Simulation summary

compound; symmetry; system; method; Drude plasma frequency [eV]
SnLi3; Fm-3m, no. 225; wavelength: 555, thickness: 10; PBEsol, from the optical spectrum; 5.84
Na2TaWO6; P4/mmm; -; r2SCAN+rVV10, from the optical spectrum; 3.93
BiRb2Se6; R-3, no. 148; -; r2SCAN+rVV10, from the optical spectrum; 2.06
CdBaSb2; I4/mmm, no. 139; -; r2SCAN+rVV10, from the optical spectrum; 3.29
Pd2MgK2; P4/nmm, no. 129; wavelength: 633, thickness: 10; PBEsol, from the optical spectrum; 4.27
Sn4Au3Rh; P2/m, no. 10; -; r2SCAN+rVV10, from the optical spectrum; 5.88
Hg2SrNa; Amm2, no. 38; -; r2SCAN, from the optical spectrum; 4.24
YTe7; Pm-3m, no. 221; -; r2SCAN, from the optical spectrum; 8.63